Crystal; Symmetry; System; Functional; Result
monoclinic HfO₂; P2₁/c, no. 14; complex formed by carbon substituting for oxygen and tungsten substituting for hafnium, charge -2, spin 1, on the O site with 4 Hf at a mean 2.20 Å, about C1 symmetry, nucleus: Hf with 6 O at 2.08 to 2.27 Å and 1 C at 2.16 Å, 3.26 Å from the atom with the most spin; PBEsol on HSE06 geometries; net spin on the atom (in its Voronoi cell) 0.035 electrons
diamond cubic Si; -; tungsten on a lattice site, charge -1, spin 1/2, about D2d symmetry, nucleus: Si with 4 Si at 2.35 to 2.36 Å, 7.71 Å from the atom with the most spin, mean of 4 alike; DD-PBE0 on HSE06 geometries; net spin on the atom (in its Voronoi cell) 0.002 electrons
3C-SiC; -; gold substituting for silicon, 3C polytype, charge 0, spin 3/2, about Td symmetry, nucleus: Si with 4 C at 1.88 to 1.89 Å, 5.34 Å from the atom with the most spin, mean of 12 alike; HSE06; "net spin on the atom (in its Voronoi cell) 0.000 electrons; net p spin on the atom (in its PAW sphere) -0.001 electrons"